At the rSCAN level, Ti4MoRu3 (P4/mmm) (remark: doubtful: it includes the strain energy of another functional's geometry) shows an E_form of -0.65 eV/atom.
According to r2SCAN, Zr3NbC2N2 (R-3m) has a length of lattice vector a of 3.248 Å, a cell parameter along the c axis of 31.80 Å, a ρ of 7.179 g/cc and an average nearest-neighbour interatomic distance of 2.280 Å.
At the PBEsol level, Rh₄GaGe₃ (#146) (with the lattice vectors of Fe₄GaGe₃) shows a N(E) within ~0.2 eV of EF of 0.495 states/eV per atom.
At the LDA level, Sn₆NO (#148) shows a theoretical band gap of 0.00 eV.
At the HSE06 level, Tl₂MgBr₂Cl₂ (#139) shows an atomic volume of 30.1 A^3/atom.
At the HSE06 level, Cu₅Zn₄In (#123) shows an E_form of -0.09 eV/atom.
At the r2SCAN level, C₂₄H₅₆BiI₉N₄ (#2) (+3% [010] uniaxial strain, lateral dimensions fixed) shows a directionally averaged hole effective mass (harmonic mean) of 2.828 m0, an E_strain of 0.272 meV atom⁻¹ and a uniaxial tensile stress (negative in compression) of 0.217 GPa.
According to TASK, LuTaO4 (Cmc21) (+3% uniaxial strain along [001], other dimensions held) has an electron band mass of 1.51 m0.
According to PBEsol+DMFT, Ti₂CrCN₂ (#42) has a largest screened d-shell local moment in the paramagnetic phase of 2.388 Bohr magnetons and a maximum instantaneous local moment of a d shell of 2.796 Bohr magnetons.
At the r2SCAN level, GdCoGe₃ (#107) shows a N(E) within ~0.2 eV of EF of 0.323 states/eV per atom, a spin polarisation in the vicinity of the Fermi level of -2.74 % and a highest spin magnetic moment among all atomic sites of 6.788 Bohr magnetons.
According to r2SCAN, Sr₃CoN₃ (#63) has a highest spin magnetic moment among all atomic sites of 1.488 Bohr magnetons.
According to HSE06, Y2AuZn3 (P4mm) has an atomic volume of 20.5 A^3/atom.
According to HSE06@PBE, a 2D sheet of Ga₂SeS (remark: doubtful) has a CBM depth below vacuum of 3.29 eV.
At the r2SCAN level, AgSbSeS (#160) shows an E_form of -0.21 eV/atom.
At the LDA level, Ag₃Mn₃VSe₈ (#166) (remark: doubtful: it includes the strain energy of another functional's geometry) shows an E_form of -0.20 eV/atom.
According to PET-OMat-S (machine-learned potential), CoPtAgAl₃ (#139) has a frequency of the lowest Γ-point optical mode (negative values denote imaginary frequencies) of 60.18 1/cm.
According to r2SCAN, BaPbHgO₂Br₂ (#8) has an elastic-constant Debye temperature TD of 166.4 K.
According to PET-OMat-S (machine-learned potential), Fe3AlSiGe (P4/nmm) has a B0 of 196 GPa.
According to r2SCAN, cubic Mn₃Ga (#225) (ε_biax = +3% in the (111) plane) has a net magnetic moment μ of 0.96 μ_B/atom. Measurements on Mn3Ga (cubic D0_3, Fm-3m) find a saturation moment per atom of 0.133 μB (film, 300 K, on V-buffered MgO, possible atomic disorder).
According to BLYP, LaYO2Te (I4mm) (-2.4% biaxial strain in the (001) plane) has a directionally averaged hole effective mass (harmonic mean) of 0.481 m0.
At the PBEsol level, InLaGe₂O₇ (#12) shows a ρ of 5.563 g/cc, an average nearest-neighbour interatomic distance of 1.847 Å, a length of lattice vector a of 11.07 Å, a b-axis length of 8.883 Å, a cell parameter along the c axis of 7.123 Å and a ∠(a, c) of the conventional cell of 119.4 degrees.
According to r2SCAN+rVV10, TiMoSeTe3 (P-6m2) has a N(E) within ~0.4 eV of EF of 0.417 states/eV per atom.
According to rev-vdW-DF2, Sn₂Si₅C₄Ge₃ (#160) has an E_form of 0.36 eV/atom.
At the HSE06 level, In₃VO₇ (#160) (ε_biax = +2% in the (0001) plane) shows an atomic volume of 15.1 A^3/atom.